## HfZrO4 in Pc, Al on Hf's site next to W on Hf's site, polar orthorhombic phase, Hf and Zr in alternate (001) planes, charge 0, spin 1/2, about C1 symmetry, nucleus: Zr with 7 O at 2.06 to 2.27 Å, 3.39 Å from the atom with the most spin
HSE06 results
remark: hardly checked against measurements for such a metal; the isotropic part is numerically unsure by about 3 MHz; the isotropic part lacks core polarization
smallest-magnitude principal value of the ⁹¹Zr hyperfine tensor: -6.94 MHz
A(⁹¹Zr) principal value (middle in magnitude): -7.81 MHz
largest-magnitude principal value of the ⁹¹Zr hyperfine tensor: -9.62 MHz

## AlN, N-Zr pair (N_i–Zr_Al), charge +1, spin 1/2, about C1 symmetry, nucleus: Zr with 6 N at 2.03 to 2.66 Å, part of the defect, 2.06 Å from the atom with the most spin
HSE06 results
remark: the isotropic part is numerically unsure by about 3 MHz; the isotropic part lacks core polarization
smallest-magnitude principal value of the ⁹¹Zr hyperfine tensor: 4.43 MHz
A(⁹¹Zr) principal value (middle in magnitude): 11.1 MHz
largest-magnitude principal value of the ⁹¹Zr hyperfine tensor: 12.2 MHz

## monoclinic O2Zr in P2_1/c, C-C pair (C_O–C_O), charge +1, spin 1/2, on the O site with 3 Zr at a mean 2.09 Å and the O site with 3 Zr at a mean 2.09 Å, about C1 symmetry, nucleus: Zr with 6 O at 2.06 to 2.22 Å and 1 C at 2.38 Å, 2.38 Å from the atom with the most spin
HSE06 results
remark: hardly checked against measurements for such a metal; much of the isotropic part may be the PAW potential's error; the isotropic part is numerically unsure by about 3 MHz; the orbital term is left out, and may be large; the isotropic part lacks core polarization
smallest-magnitude principal value of the ⁹¹Zr hyperfine tensor: 7.71 MHz
A(⁹¹Zr) principal value (middle in magnitude): 14.6 MHz
largest-magnitude principal value of the ⁹¹Zr hyperfine tensor: 16.5 MHz

## α-Al2O3, Zr-Zr pair (Zr_Al–Zr_Al), charge -1, spin 1/2, about Ci symmetry, nucleus: Zr with 6 O at 2.07 to 2.23 Å, part of the defect and with the most spin, mean of 2 alike
HSE06 results
remark: hardly checked against measurements for such a metal; much of the isotropic part may be the PAW potential's error; the isotropic part is numerically unsure by about 3 MHz; the orbital term is left out, and may be large; the isotropic part lacks core polarization
smallest-magnitude principal value of the ⁹¹Zr hyperfine tensor: 7.90 MHz
A(⁹¹Zr) principal value (middle in magnitude): 22.0 MHz
largest-magnitude principal value of the ⁹¹Zr hyperfine tensor: 48.1 MHz

## polar orthorhombic HfO2 in Pca2_1, Zr-La pair (Zr_Hf–La_Hf), charge 0, spin 1/2, about C1 symmetry, nucleus: Zr with 7 O at 1.98 to 2.31 Å, part of the defect, 3.69 Å from the atom with the most spin
HSE06 results
remark: a lower, rearranged state exists; the isotropic part is numerically unsure by about 3 MHz; the electron may be partly the host's own; the isotropic part lacks core polarization
smallest-magnitude principal value of the ⁹¹Zr hyperfine tensor: 0.02 MHz
A(⁹¹Zr) principal value (middle in magnitude): 0.20 MHz
largest-magnitude principal value of the ⁹¹Zr hyperfine tensor: 0.34 MHz